DFT results

low-density non-crystalline InGaZnO4 (mass density 4.75 g/cm³), Ga atom (bonded to 4 O; 3.41 Å from the defect) at an O vacancy (charge +2; the missing O was bonded to 1 In, 1 Ga and 1 Zn; nearest metals In at 2.4 Å, Zn at 2.5 Å, Ga at 3.0 Å, Ga at 3.4 Å and Zn at 3.8 Å) / HSE06 on r2SCAN geometries (remark: such values missed their lab check; a learned potential made the glass; includes a lasting rearrangement of the glass) / C_Q (e²qQ/h) of ⁷¹Ga: 28.7 MHz